Calculated properties

Compound & Space group & Functional & Remark & Net moment [μB/atom] \\
\hline
PrCo4As12 & Im-3, No. 204 & r2SCAN & 4f moments left out & 0.17 \\
Ti-Mo-Co compound Ti$_6$MoCo$_5$ & P4/mmm, tetragonal & r2SCAN & the magnetic order is undecided & 0.32 \\
AgAlO2 & P63/mmc & r2SCAN+rVV10 & - & 0.00 \\
(C$_5$H$_9$N$_2$)(HF$_2$) & P2$_1$/m, monoclinic & r2SCAN+rVV10 & - & 0.00 \\
ThCu$_2$Ge$_2$ (thorium copper germanide) & I4/mmm, tetragonal & r2SCAN & - & 0.00 \\
Magnéli phase V$_6$O$_{11}$ & - & r2SCAN+U+rVV10 & - & 0.47 \\
SrZn$_2$P$_2$ (strontium zinc phosphide) & P$\bar{3}$m1, trigonal & r2SCAN & - & 0.00 \\
Pt$_2$S$_3$ (platinum sesquisulfide) & R$\bar{3}$m, rhombohedral & rev-vdW-DF2 & - & 0.00 \\